Computed values

1. CaLaAl$_{3}$O$_{7}$ (P2$_{1}$): hybrid DFT (HSE06) formation energy per atom -3.3 eV per atom
2. LiNbO3-type lead nickelate: DFT (r2SCAN) total magnetic moment per atom 0.0 Bohr magnetons per atom
3. Bi$_{2}$CuFeO$_{6}$(10-14) (R3): r2SCAN+U surface energy σ 1.0 J m⁻²
4. Ba$_{3}$Lu$_{4}$O$_{9}$ (R3): DFT (r2SCAN) κ$_{lat}$ along the a axis at 300 K from the phonon Boltzmann equation in r2SCAN 1.51 W/(m K), κ$_{ph}$(300 K) parallel to b from the Peierls–Boltzmann equation at the r²SCAN level 1.51 W/(m K), lattice contribution to the c-axis thermal conductivity at 300 K from Boltzmann transport theory at the r2SCAN level 1.62 W/(m K), thermal-conductivity-weighted median phonon mean free path at 300 K from r2SCAN BTE calculations 6.3 nm, isotope-pure κ$_{ph}$ at T = 300 K, averaged over directions (BTE, r2SCAN) 1.55 W/(m K), r2SCAN BTE 4ph share of heat-carrying phonon scattering at T = 300 K 8.5 %
5. Ag$_{3}$Nb$_{7}$O$_{19}$ (P6$_{3}$/m): r2SCAN+rVV10 cell volume per atom 12 A^3/atom
6. defect chalcopyrite zinc thiogallate: hybrid DFT (HSE06) formation energy per atom -0.9 eV per atom
7. Li$_{3}$Mn$_{3}$Ti$_{2}$O$_{10}$ (P-1): r2SCAN+U formation energy per atom -2.5 eV per atom
8. wurtzite ZnS (P63mc): r2SCAN+rVV10 crystal density 4.18 g/cc, energy relative to the most stable decomposition products -568 meV/atom, cohesive energy 3.35 eV per atom [lab value: density = 4.09 g/cm³ (wurtzite 2H, X-ray density); ZnS (sphalerite, F-43m): cohesive energy = 3.17 eV per atom]